Computed values

clean W(110), surface W atom (bonded to 10 W, and to Cl and Mo of the adsorbate; 0.1 Å above the adsorbate-free surface's top heavy atom; one of 2 alike) beside reacted MoOCl4 (split into Cl2Mo (on W), O (on W) and 2 × Cl (on W)), coverage 0.88 per nm²; PBEsol ΔSCF on r2SCAN+rVV10 geometries (remark: its lab check passed, but had no case like this; other products may be lower); core-level W 4f7/2 binding energy (from the Fermi level, calibrated to one measured line) 31.47 eV; core-level W 4f7/2 binding-energy shift (relative to the substrate's own line) 0.08 eV